the gas-phase dissociation ZnMeBr → ZnMe + Br was studied in ωB97M-V//ωB97X-D3(BJ) (remark: not checked against measurements), where its BDE at 0 K equals 4.07 eV.
Within LAK on r2SCAN geometries, an O atom (bonded to 2 In and 2 Zn; 2.86 Å from the defect) at an O vacancy holding one H (charge +1; as H on metal; the missing O was bonded to 3 In; nearest metals In at 2.0 Å, In at 2.1 Å, In at 2.2 Å, In at 3.2 Å and Ga at 3.6 Å) in In-Ga-Zn oxide (amorphous, 3:1:1 metal atomic ratio) (remark: such values missed their lab check; a learned potential made the glass) is found to have a ¹⁷O quadrupolar coupling constant C_Q of -3.31 MHz.
Within transition-state theory on HSE06-D3(BJ)//r2SCAN+rVV10, the reaction O-H* + MoCl5 → O-MoCl4* + HCl at a full inhibitor layer of butylsilane (bound by SiH3(nBu) + H* → SiC4H11* + H2; 2.7 per nm²), less one molecule per cell, on OH-terminated amorphous Al2O3 (7.2 OH nm⁻²) (1.11 nm² cell, gas at 10 Pa) (remark: not checked against measurements; one patch of a glass that a learned potential made; the slab has a lower form; with estimated vibrations) is found to have a log10 of the site-normalised net rate (s⁻¹) at 250 °C, parallel reactions not considered of 3.0, a log10 of the site-normalised net rate (s⁻¹) at 400 °C, parallel reactions not considered of 2.1 and a log10 of the site-normalised net rate (s⁻¹) at 550 °C, parallel reactions not considered of 1.6.
the gas-phase reaction Al(iBu)Cl2 → AlCl2 + iBu was studied in a collision-limit estimate on PBE0-D3(BJ) (remark: not checked against measurements), where its log10 of the upper limit to the high-pressure-limit rate constant (s⁻¹) at 200 °C equals -15.8, its log10 of the upper limit to the high-pressure-limit rate constant (s⁻¹) at 300 °C equals -9.6 and its log10 of the upper limit to the high-pressure-limit rate constant (s⁻¹) at 400 °C equals -5.3.
An In atom (bonded to 6 O at 2.12 to 2.27 Å) in amorphous In-Ga-Zn oxide (In:Ga:Zn = 3:1:2) (defect-free, quenched sample 7) was studied in HSE06 on r2SCAN geometries (remark: such values missed their lab check, which had only other elements; a learned potential made the glass; the sign means little, as η is near 1), where its quadrupole coupling constant C_Q of ¹¹⁵In equals -130 MHz.
intralayer Sn interstitial in free-standing monolayer 1T-SnSe2 was studied in rev-vdW-DF2, where its most stable charge state for EF at midgap equals 1 e.
the gas-phase ion-pair formation e⁻ + GeH2(iBu) → GeH2⁻ + iBu⁺ (rearranged) + e⁻ was studied in ωB97M-V//ωB97X-D3(BJ) (remark: not checked against measurements), where its reaction threshold energy from thermochemistry at 0 K equals 7.34 eV.
Sn_Mo defect in a free-standing 2H-MoSe2 monolayer was studied in HSE (remark: such values missed their lab check), where its ε(1+/0) − Ev equals 0.35 eV, its Ec − ε(1+/0) equals 1.63 eV, its CTL (+1/0) w.r.t. vacuum equals -5.37 eV, its ε(0/1-) − Ev equals 1.08 eV, its Ec − ε(0/1-) equals 0.89 eV and its CTL (0/-1) w.r.t. vacuum equals -4.64 eV.
the gas-phase reaction CdMe → Cd + Me was studied in a collision-limit estimate on r2SCAN-D4//PBE0-D3(BJ) (remark: not checked against measurements), where its log10 of the upper limit to the high-pressure-limit rate constant (s⁻¹) at 200 °C equals 9.9, its log10 of the upper limit to the high-pressure-limit rate constant (s⁻¹) at 300 °C equals 10.8 and its log10 of the upper limit to the high-pressure-limit rate constant (s⁻¹) at 400 °C equals 11.4.
Ti-vacancy-assisted migration of Ti-site Au in alpha-titanium (path: the lowest for long-range travel within one plane) was studied in GGA-PBEsol (remark: a rival form or path lies close; this method missed its lab check), where its migration barrier at a hydrostatic volumetric strain of -1.5% equals 0.852 eV, its migration barrier at a hydrostatic volumetric strain of +1.5% equals 0.831 eV, its hopping barrier for (001) biaxial strain of -2% equals 0.912 eV, its hopping barrier for (001) biaxial strain of +2% equals 0.708 eV, its Em under [100] uniaxial stress at -1% strain (most favourable orientation) equals 0.793 eV and its Em under [100] uniaxial stress at +1% strain (most favourable orientation) equals 0.814 eV.
Within transition-state theory with Eckart tunneling on r2SCAN-D4//ωB97X-D3(BJ), the gas-phase formation of Ti(SiH3)(CH3)Cl2 and HCl from Ti(CH3)Cl3 and SiH4 by silylation (remark: not checked against measurements) is found to have a common logarithm of the high-pressure limiting rate coefficient in cm³ molecule⁻¹ s⁻¹ at 100 °C of -39.1, a common logarithm of the high-pressure limiting rate coefficient in cm³ molecule⁻¹ s⁻¹ at 200 °C of -33.6, a common logarithm of the high-pressure limiting rate coefficient in cm³ molecule⁻¹ s⁻¹ at 300 °C of -29.9 and a common logarithm of the high-pressure limiting rate coefficient in cm³ molecule⁻¹ s⁻¹ at 400 °C of -27.3.
Within ωB97X-D3(BJ), the protolytic elimination of HBr from NbBr5 + HCl to form NbBr4Cl in the gas phase is found to have a reacting Nb-Br bond length in reactant 1 of 2.45 angstrom, a MBO(Nb–Br) for the reacting bond in the first reactant of 1.16, a net charge on the Nb atom in reactant 1 by Hirshfeld partitioning of 0.61 e, a length of the reacting H–Cl bond in the second reactant of 1.28 angstrom and a H–Cl Mayer bond order in the second reactant (reacting bond) of 0.99.
Hf monovacancy in a freestanding 1T-phase HfSe2 monolayer was studied in rev-vdW-DF2, where its most stable charge state for EF at midgap equals 0.00 e.
Within r2SCAN+rVV10, Cl substituting for Al at the coincidence interface of Al3Sc(111) with two sheets of graphene (substituting on the most compressed Al site, one solute atom per 0.87 nm², matched at 3:16 surface cells, rotated by 30°, graphene strained by 1.8% and 1.8%) (remark: not checked against measurements; an idealized interface, with no sites tried inside the graphene) is found to have a segregation energy relative to a substitutional site in bulk Al3Sc (negative = favorable segregation) of -0.87 eV.
Within BEEF-vdW on rescaled rev-vdW-DF2 geometries, one hafnium atom incorporated in MnP-type RhSi at the silicon lattice site 2.6 Å below the (011) surface terminated by silicon (axes b < a < c) (remark: the same calculation in rev-vdW-DF2 missed its lab check on pure metals) is found to have a Hf-for-Si substitution energy vs. solid hafnium and silicon of 0.21 eV.
Within HSE06-D3(BJ)//r2SCAN+rVV10, the reaction Y* + WF6(g) → [1 W in Y's place, with 3 F adsorbed]* + YF3(g) at a top Y atom (originally bonded to 5 O) on bare bixbyite Y2O3(111) (1.94 nm² cell) (remark: not checked against measurements) is found to have an energy change of the conversion reaction of -4.90 eV.
Within r2SCAN+rVV10, a 5-layer stack of MoS2 in AbA BcB CaC AbA BaB stacking (sites lettered from the bottom, anions in capitals) (remark: not checked against measurements) is found to have a ⟨φ⟩_2 − ⟨φ⟩_1 (layer averages of the electrostatic potential at the atoms, numbered from the lowest layer) of -47.0 mV, an areal density of electrons transferred upward from layer 1 to layer 2 of 1.69 ×10¹² cm⁻², a ⟨φ⟩_3 − ⟨φ⟩_2 (layer averages of the electrostatic potential at the atoms, numbered from the lowest layer) of -56.3 mV, an areal density of electrons transferred upward from layer 2 to layer 3 of 1.77 ×10¹² cm⁻², a ⟨φ⟩_4 − ⟨φ⟩_3 (layer averages of the electrostatic potential at the atoms, numbered from the lowest layer) of -57.0 mV and an areal density of electrons transferred upward from layer 3 to layer 4 of 1.78 ×10¹² cm⁻².
Within optB88-vdW//r2SCAN+rVV10, the reaction SiHCl3 → SiHCl2* + Cl* (opening one of the surface's Si-Si bonds) on Cl/Si(100)-(2×1) at one Cl per dimer atom (1.18 nm² cell) (remark: not checked against measurements) is found to have a ΔEr for forming the adsorbed products from the non-interacting reactants of 1.56 eV.
Within harmonic transition-state theory on r2SCAN+rVV10//rev-vdW-DF2, splitting of Co(CO)2(NO)* into Co(CO)(NO)* + CO* on the mixed aluminum/cobalt-terminated CoAl(110) surface (remark: the same calculation in rev-vdW-DF2 missed its lab check on barriers; the energy of spin polarization is rev-vdW-DF2's; the slab's lower magnetic state isn't used) is found to have a log10 k_fwd (s⁻¹) at 200 °C of 9.8, a log10 k_fwd (s⁻¹) at 300 °C of 10.3, a log10 k_fwd (s⁻¹) at 400 °C of 10.6 and a log10 of the site-normalized backward rate constant in s⁻¹ at unit coverages, 300 °C of 6.2.
the aqueous cleavage of the Si-Ge bond of Si(GeH3)(OH)2-GeH3 (a cluster model of SiGe) by F⁻ (3 further explicit waters, etchant at 1 mol/L, associative path) was studied in LC-ωPBE-D3(BJ)/SMD//B3LYP-D4 (remark: this method missed its lab check; ωB97M-V's barriers for Ge and SiGe are far above those from measured etch rates), where its Gibbs free energy barrier at 25 °C (largest rise from the reactants or any preceding minimum) equals 49.9 kJ mol⁻¹ and its log10 of the pseudo-first-order Eyring rate constant per bond in s⁻¹ at 25 °C and 1 mol/L etchant equals 4.1.
O in place of one Si atom in the top plane of the Si-terminated ZrSi2(021) surface (axes c < a < b, O relaxes off the site) was studied in r2SCAN+rVV10 on rescaled rev-vdW-DF2 geometries (remark: the same calculation in rev-vdW-DF2 missed its lab check on pure metals), where its O_Si defect formation energy with chemical potentials from gas-phase H2O minus H2 for O and the elemental solid for Si equals -1.13 eV and its energy change on moving the impurity to this site from an equivalent site 5.6 Å below the surface equals -2.35 eV.
Na_In in bixbyite diindium trioxide (Ia-3) (on the 24d site with 6 O neighbours at a mean 2.19 Å) was studied in HSE (remark: the host's gap may be too narrow), where its ε(1+/0) − Ev equals 1.24 eV, its Ec − ε(1+/0) equals 1.36 eV, its ε(0/2-) − Ev equals 1.56 eV and its Ec − ε(0/2-) equals 1.04 eV.
the protolytic elimination of HBr from TiBr4 + HI to form TiBr3I in the gas phase was studied in transition-state theory with Eckart tunneling on CCSD(T)//ωB97X-D3(BJ) (remark: the same calculation in ωB97M-V missed its lab check on rates; its basis overbinds saddles with such heavy atoms, so the barrier is probably too low), where its common logarithm of the high-pressure limiting rate coefficient in cm³ molecule⁻¹ s⁻¹ at 100 °C equals -21.6, its common logarithm of the high-pressure limiting rate coefficient in cm³ molecule⁻¹ s⁻¹ at 200 °C equals -19.6, its common logarithm of the high-pressure limiting rate coefficient in cm³ molecule⁻¹ s⁻¹ at 300 °C equals -18.2 and its common logarithm of the high-pressure limiting rate coefficient in cm³ molecule⁻¹ s⁻¹ at 400 °C equals -17.3.
Within ωB97X-D3(BJ), gaseous In(hfac)⁻ (doublet, anion of: (hexafluoroacetylacetonato)indium) is found to have a Hirshfeld charge of the indium atom of 0.20 e, a Hirshfeld charge on the hexafluoroacetylacetonato ligand of -1.2 e, a Hirshfeld spin population on the In atom of 0.01 and a Hirshfeld spin population on the hexafluoroacetylacetonato ligand of 0.99.